Calculated properties

formula & space group & theory & plasma frequency ω$_p$ [eV] & rms electron group velocity at E$_F$ [×10⁵ m/s] & ρλ [×10⁻¹⁶ Ω m²] & minimum plasma frequency [eV] & maximum plasma energy ħω_p [eV] & product of bulk resistivity and mean free path (ρ$_{0λ}$) along the optimal axis [×10⁻¹⁶ Ω m²] \\
\hline
As$_4$Te$_3$ & #166 & r²SCAN+rVV10 & 1.59 & 7.04 & 144 & 0.98 & 1.82 & 112 \\